Computed values

r²SCAN with HSE06 band edges predicts that Zr$_{Sc}$ in hexagonal AlScCO [P6$_{3}$mc] (under the most favorable growth conditions for the defect) has a formation energy with Fermi level in mid gap of 0.41 eV.
r²SCAN with HSE06 band edges gives v$_{V}$ in pucherite (VBiO$_{4}$) (under the most favorable growth conditions for the defect) (remark: further charges may be stable) a formation energy with Fermi level at valence band top (charge +3) of 0.96 eV, a formation energy with Fermi level at valence band top (charge +2) of 1.64 eV, a formation energy with Fermi level at valence band top (charge +1) of 3.17 eV, a formation energy with Fermi level at valence band top (charge 0) of 4.89 eV, a formation energy with Fermi level at valence band top (charge -1) of 6.51 eV and a formation energy with Fermi level at valence band top (charge -2) of 8.65 eV.
PBE0 predicts that Ge on Si's site in beta-Si3N4 [P63/m] has a transition level above valence band (0/-2) of 5.13 eV.
HSE06 hybrid DFT gives Nd$_{Li}$ in monoclinic GaLiSi$_{2}$O$_{6}$ [C2/c] (remark: further charges may be stable; The perfect crystal gains by a distortion that a defect or a carrier set off in another calculation, so it is probably unstable at 0 K, and these numbers are for the undistorted form; 4f levels left out) a transition level above valence band (+2/+1) of 5.67 eV and a transition level below conduction band (+2/+1) of 0.85 eV.
r2SCAN meta-GGA predicts that cubic AgCu$_{4}$Ho (111) [F$\bar{4}$3m] (outermost layer 3 Cu, subsurface Ho) has a work function of 4.70 eV.
r2SCAN meta-GGA predicts that the (100) surface of W4Mo5 [I4/mmm] (ending in half a plane of Mo over W2Mo) has an outer atoms move out from slab middle (Mo) of -0.25 Å.
r²SCAN with HSE06 band edges gives V$_{Sr}$ in tetragonal Sr$_{3}$BN$_{3}$ [P4/mmm] (2h position, fractional coordinates 0.5, 0.5, 0.29, optimal growth conditions for forming this defect) a formation energy with Fermi level at valence band top (charge 0) of 3.20 eV, a formation energy with Fermi level at valence band top (charge -1) of 3.23 eV and a formation energy with Fermi level at valence band top (charge -2) of 3.35 eV.
HSE06 hybrid DFT predicts that a random alloy of Ru0.25Ge0.75O2 [P42/mnm] has a calculated band gap of 2.24 eV.
r2SCAN meta-GGA predicts that orthorhombic Ru$_{5}$Sc$_{6}$Si (100) [Cmmm] (outermost layer Ru5Sc6Si, subsurface Ru5Sc6Si) has a tensile surface stress averaged over directions of 2.4 N/m.
r2SCAN meta-GGA predicts that Al on Zn's site next to P on Te's site in ZnTe [F-43m] has a binding energy (positive if they attract) (Al_Zn(+1) + P_Te(-1) → Al_Zn–P_Te(0)) of 0.57 eV.
HSE06 hybrid DFT gives Si$_{Al}$ in CuAu-ordered AlCuS$_{2}$ a transition level above valence band (+1/0) of 2.12 eV, a transition level below conduction band (+1/0) of 0.63 eV, a transition level above valence band (0/-1) of 2.13 eV and a transition level below conduction band (0/-1) of 0.63 eV.
r2SCAN meta-GGA gives the (100) surface of AgZn2GaSe4 [Pm] (ending in half a plane of Ag over Zn) a work function of 4.17 eV.
r2SCAN meta-GGA predicts that rhombohedral IrBaF$_{6}$ (10$\bar{1}$0) [R$\bar{3}$] (outermost layer F, subsurface half a layer of F and F) has a moment within spheres of topmost atoms (Ir) of 0.54 μB.
r2SCAN meta-GGA predicts that tetragonal Ag$_{3}$RuSc$_{2}$ (100) [P4/mmm] (outermost layer half a layer of RuAg$_{2}$, subsurface Sc$_{2}$Ag) has a work function of 3.80 eV.
HSE06 hybrid DFT predicts that type-II clathrate Ge (100) [Fd$\bar{3}$m] (outermost layer 2 Ge, subsurface 4 Ge, from the bulk band edges) has an electron affinity of 4.23 eV. Measurements on Ge (diamond, Fd-3m) find an electron affinity of 4.13 eV (298 K).
r2SCAN meta-GGA gives the (20-1) surface of Ba2PtZn2 [C2/m] (ending in Zn over Ba) a work function of 2.36 eV.